trigonal Zr$_{2}$HfN$_{3}$ (P$\bar{3}$m1, No. 164) by revPBE -> density of electronic states g(E) within roughly 0.2 eV on either side of the Fermi level 0.302 states/eV per atom
Al5As3Sb2 (C2) by PBE+D3 -> calculated energy band gap 1.36 eV
trigonal Sn$_{3}$SSe$_{5}$ (P3m1, No. 156), uniaxial strain ∥ [0001]: -1.5% by DFT (PBE) -> effective mass of electrons 0.26 mₑ
K2ClBr (C2/m), +4.5% shear strain between [100] and [010] by DFT (PBEsol) -> wavenumber of the lowest-lying optical phonon at the Brillouin zone centre (negative if imaginary) 57.57 cm-1, mean electronic dielectric constant ε$_{∞}$ 2.506, n$_{avg}$ (long-wavelength limit, mean over directions) 1.583
monoclinic Pb$_{3}$ZrTi$_{2}$O$_{9}$ (Pm, No. 6), under biaxial strain of +2.25% in the (001) plane, other dimensions fixed by revPBE (remark: doubtful) -> m$_{h}$* (harmonic average over directions) 0.607 mₑ
hexagonal TiNbAlC (P$\bar{6}$m2, No. 187), biaxial ε$_{∥}$ = +0.5%, (0001) plane by optB88-vdW -> calculated energy band gap 0.00 eV
BaHI (P4/nmm), +3.38% shear strain between [100] and [001] by DFT-LDA -> average nearest-neighbor distance 2.878 Å, shortest H–neighbor distance in the first coordination shell 2.630 Å, d$_{max}$ from H to its first coordination shell 2.660 Å
orthorhombic MoAg (Cmmm, No. 65), biaxial ε$_{∥}$ = +2%, (100) plane by DFT (PBE) (remark: without LO-TO splitting) -> maximum zone-center phonon frequency (no LO-TO splitting) 191 cm-1
cubic K2SiF6 (Fm-3m), -0.8% uniaxial strain along [001] by DFT (PBE) -> wavenumber of the lowest-lying optical phonon at the Brillouin zone centre (negative if imaginary) 35.54 cm-1, mean electronic dielectric constant ε$_{∞}$ 1.858, n$_{avg}$ (long-wavelength limit, mean over directions) 1.363, birefringence Δn (n$_{e}$ − n$_{o}$) -0.001 [experiment: unstrained K2SiF6 (hieratite, cubic, Fm-3m): refractive index = 1.339 (at 589 nm)]
tetragonal Sr$_{2}$CuCl$_{4}$I$_{2}$ (I4/mmm, No. 139), under 3 GPa by DFT-LDA -> volume per atom 27.4 Å^3/atom
tetragonal Pb$_{5}$C$_{3}$Ge$_{2}$ (I$\bar{4}$m2, No. 119), under 3 GPa by DFT-LDA -> volume per atom 22.0 Å^3/atom
rhombohedral ordered In$_{0.5}$Al$_{0.5}$P$_{0.5}$As$_{0.5}$ (R3m, No. 160), biaxial ε$_{∥}$ = -1%, (0001) plane by r2SCAN meta-GGA -> m$_{h}$* (harmonic average over directions) 0.215 mₑ
monoclinic SnGe$_{5}$Se$_{2}$Te$_{4}$ (Cm, No. 8), uniaxial strain ∥ [001]: -1% by DFT-LDA -> m$_{h}$* (harmonic average over directions) 0.155 mₑ, total energy per atom referenced to zero strain 1.031 meV per atom, applied uniaxial stress (σ > 0 for tension) -1.358 GPa
rock-salt TiC (Fm$\bar{3}$m, No. 225) by DFT-LDA -> bulk modulus B 291 GPa [experiment: bulk modulus = 242 GPa (rock-salt)]
O3-type NaCoO$_{2}$ by DFT (PBE) -> highest phonon frequency at q = 0 for the cell used in the calculation 557.5 cm-1
monoclinic Hf$_{2}$WTiO$_{8}$ (C2/m, No. 12), biaxial ε$_{∥}$ = -0.8%, (010) plane by SCAN (remark: doubtful) -> density of electronic states g(E) within roughly 0.4 eV on either side of the Fermi level 0.525 states/eV per atom